Calculated properties

| Compound | Case | Theory | Remark | Initial-state Hf 4f binding-energy shift caused by the defect (one atom 2.1 Å from the defect's centre, the 3rd highest in value of 3 sorts there) [eV] | Initial-state Hf 4f binding-energy shift caused by the defect (one atom 2.1 Å from the defect's centre, the 2nd highest in value of 3 sorts there) [eV] | Initial-state Hf 4f binding-energy shift caused by the defect (one atom 2.1 Å from the defect's centre, the highest in value of 3 sorts there) [eV] | Initial-state O 1s binding-energy shift caused by the defect (one atom 2.5 Å from the defect's centre) [eV] | Initial-state O 1s binding-energy shift caused by the defect (one atom 2.6 Å from the defect's centre) [eV] | Initial-state O 1s binding-energy shift caused by the defect (one atom 2.7 Å from the defect's centre) [eV] |
|---|---|---|---|---|---|---|---|---|---|
| (010)-oriented monoclinic HfO2 between (110)-oriented molybdenum electrodes with an additional 5.6 oxygen atoms per square nanometre | interstitial O (3.8 Å into the monoclinic HfO2(010) from the electrode's outer plane; nearest its centre are O at 0.0 Å, Hf at 2.1 Å and Hf at 2.1 Å) in a stack | PBEsol on r2SCAN geometries | atoms' shifts narrowly missed their lab check; one small model of the interface; includes a wider rearrangement of the stack; atoms move off their sites | -0.13 | -0.04 | 0.07 | 0.01 | 0.02 | -0.01 |